* Rh substituting for Ta in amorphous Ta50C25N25, unweighted average over sites: r²SCAN (remark: not checked against measurements; a learned potential made the glass; sites were chosen for an easy hop of the host's atom) binding energy with an adjacent tantalum vacancy, positive when binding is favorable -0.61 eV
* Al substituting for Ta in amorphous Ta50Si20N30, unweighted average over sites: PBEsol on r²SCAN geometries (remark: not checked against measurements; a learned potential made the glass; sites were chosen for an easy hop of the host's atom) binding energy with an adjacent tantalum vacancy, positive when binding is favorable 0.06 eV